{"compound": "AlN", "system": "gallium-magnesium pair (Ga_Al–Mg_Al), charge -1, atom: N with 2 Al at 1.83 Å, 1 Ga at 1.91 Å and 1 Mg at 2.01 Å, 1.9 Å from the defect", "method": "PBEsol ΔSCF on r²SCAN geometries", "remark": "such values missed their lab check", "core-level N 1s binding-energy shift (relative to the perfect crystal) [eV]": -1.03}
{"compound": "am-SiO2 with a surface concentration of 4.1 Si-CH3 moieties per nm²", "system": "N atom (in NO; bonded to O, and to C of the surface) of reacted NO (turned into CH3NO (with CH3 from the slab, on Si)), surface coverage 0.69 nm⁻²", "method": "r²SCAN ΔSCF on r²SCAN+rVV10 geometries", "remark": "not checked against measurements; one small patch, and a learned potential made the glass; other products may be lower; less sure, as electrons probably drifted into a level that the hole pulls down; about the mean of a spin-split line", "core-level N 1s binding-energy shift (relative to N bonded to 3 H in gaseous NH3) [eV]": 0.39, "final-state (screening) part of the N 1s shift (relative to N bonded to 3 H in gaseous NH3) [eV]": -1.87}